Computed values

According to HSE, a Sc-on-Zr substitution (site 1 of 2) in a sheet of Se10 Sn1 Zr4 (25% Sc) (remark: doubtful) has a work function of 6.46 eV. According to WC, orthorhombic Al3 Hf1 Ni1 Rh2 Zr2 (Amm2, orthorhombic) (remark: doubtful: it includes the strain energy of another functional's geometry) has a formation energy of -0.80 eV per atom. At the GGA-PBEsol level, a (11-20)-oriented rock salt SnTe surface (13.3 Å film) shows a calculated band gap of 0.33 eV. In experiments on bulk SnTe (NaCl type, Fm-3m), the band gap is 0.18 eV (at L). According to GGA-PBEsol, As substituting for Ge (site 6 of 9) in Ge9Si7 (P3m1) (1 in 27) has a substitution energy of 0.46 eV. According to r2SCAN+SOC, the (100) surface of BaCu2HfSe4 (I222) (12.6 Å film) has an ionization energy of 5.38 eV. According to r²SCAN, the neutral B interstitial in monoclinic Pd2 Sr2 Zn3 (C2/m, monoclinic) (28-atom cell) has a density of states within about 0.4 eV of the Fermi level of 0.408 states/eV per atom. According to HSE, a Nb-on-Mn substitution in G-phase MnAl12 (1 in 4) has a substitution energy of -1.89 eV. At the PBEsol+DMFT level, a (110)-oriented L10 FeNi surface (P4/mmm, tetragonal) (7.0 Å film) shows a largest lasting moment of a d shell in the paramagnet of 2.673 μB and a largest instantaneous moment of a d shell of 2.838 μB. At the GGA-PBEsol level, monoclinic Au1 La8 Zn2 (C2/m, monoclinic) shows a formation energy of -0.22 eV per atom. At the r2SCAN-L level, Fe2ZnAl (P4/mmm) shows a density of states within about 0.4 eV of the Fermi level of 0.619 states/eV per atom, a spin polarisation near the Fermi level of -47.19 % and a largest spin moment on one atom of 2.267 μB. At the r²SCAN level, Pb substituting for Al in TaFe2Al (P4/mmm) (1 in 8) shows a substitution energy of 3.59 eV. According to r²SCAN, a neutral Cu-on-Ta antisite in TaCuGaAl (Pmmm) (32-atom cell) has a density of states within about 0.4 eV of the Fermi level of 0.266 states/eV per atom. At the r²SCAN level, a Ge-on-Sb substitution in monoclinic Sb1 Se1 Te1 (C2/m, monoclinic) (1 in 12) shows a substitution energy of 0.65 eV. According to GGA-PBEsol, tetragonal Sc2 Ti1 Zn3 (P4/mmm, tetragonal) has a bulk modulus of 95 GPa. At the r²SCAN level, a (001)-oriented orthorhombic Au1 Hf1 N1 Ti1 surface (Cmcm, orthorhombic) (6.4 Å film) shows a calculated band gap of 0.00 eV. According to MACE-MPA-0 (machine-learned potential), a neutral Ni vacancy in NbIrNi4 (F-43m) (24-atom cell, from the pure elements) has a formation energy of 1.27 eV. At the r²SCAN level, Se substituting for S (4-fold site) in Ta9Ni2S6 (P-62m) (5.56% Se) shows a lattice constant a of 10.15 Å, a lattice constant c of 3.387 Å, a mean distance from the doped site to its 4 nearest neighbours of 2.580 Å and a change in volume per atom of 0.241 %. According to rev-vdW-DF2, an isolated sheet of orthorhombic As1 S6 Sb3 (Pmc2_1, orthorhombic) (1 layer) (remark: doubtful) has an electron affinity of 4.85 eV. According to r²SCAN, a Sn-on-Ga substitution in cubic Bi4 Ga1 In3 (P-43m, cubic) (1 in 4) has a density of states within about 0.4 eV of the Fermi level of 0.421 states/eV per atom. At the r²SCAN level, a (100)-oriented tetragonal Ga2 In3 Se2 Te3 surface (I4/mmm, tetragonal) (6.2 Å film) shows a work function of 4.62 eV. According to HSE12s, a (10-10)-oriented hexagonal Ga3 Rh1 Sc2 surface (P6_3/mmc, hexagonal) (13.6 Å film) has a calculated band gap of 0.00 eV. According to GGA-PBEsol, a (11-20)-oriented wurtzite CdO surface (P6_3mc, hexagonal) (14.5 Å film) has an electron affinity of 5.55 eV. According to r2SCAN+rVV10, a Sn-on-As substitution (site 1 of 3) in monoclinic As3 Br1 O6 Pb2 (P2_1/m, monoclinic) (1 in 12) has a substitution energy of 0.58 eV. According to GGA-PBEsol, LaPd5Al2 (I4/mmm) has a lowest optical phonon at the zone centre (negative if imaginary) of 83.12 cm⁻¹. At the GGA-PBEsol level, monoclinic Cd1 Cl2 Sb2 Te4 Zn1 (C2/m, monoclinic) (remark: doubtful: the cell and its end members may not have kept one structure) shows an energy of mixing from CdSbTe2Cl and ZnSbTe2Cl in the C2/m structure of 13.39 meV/atom. According to r2SCAN+rVV10, YTlSeTe (P-6m2) has a volume of 31.2 Å³ per atom. At the PBEsol+DMFT level, a (11-20)-oriented rhombohedral Al3 Cu2 Ni2 surface (R3m, rhombohedral) (5.4 Å film) shows a largest lasting moment of a d shell in the paramagnet of 0.253 μB, a largest instantaneous moment of a d shell of 0.979 μB and a mass enhancement of the quasiparticles of 1.396. At the GGA-PBEsol level, a N-on-O substitution (site 2 of 2) in tetragonal La1 O8 Si2 Ta1 (I-4, tetragonal) (1 in 32) (remark: doubtful) shows a calculated widest gap near the Fermi level of 2.023 eV. According to r2SCAN+SOC, a (100)-oriented tetragonal Cu2 Pd5 Sb1 surface (I4/mmm, tetragonal) (10.1 Å film) (remark: doubtful: it includes the strain energy of another functional's geometry) has a surface energy of 1.48 J/m². At the HSE06+D3 level, a sheet of Ca2PbI6 (P-31m) (3 layers) shows an electron effective mass of 0.69 electron masses. At the r²SCAN level, a P-on-N substitution (site 2 of 3) in triclinic Al2 As5 Ga6 N3 (P1, triclinic) (1 in 6) shows a substitution energy of 0.00 eV. According to GGA-PBEsol, neutral antisite Au on the Zn sublattice (11-fold site) in hexagonal Au2 Sn2 Zn3 (P6_3/mmc, hexagonal) (42-atom cell) has a density of states within about 0.4 eV of the Fermi level of 0.322 states/eV per atom.